Simulation summary

Task: estimate the PBEsol on HSE06 geometries result for a complex of tantalum replacing zirconium and strontium replacing zirconium in baddeleyite (ZrO2) (charge 0, spin 1/2, about C1 symmetry, nucleus: Zr with 7 O at 1.98 to 2.47 Å, 2.1 Å from the atom with the most spin) (remark: this charge is never the stable one; the isotropic part is numerically unsure by about 3 MHz; the isotropic part lacks core polarization).
Answer: ⁹¹Zr isotropic hyperfine coupling constant 10.0 MHz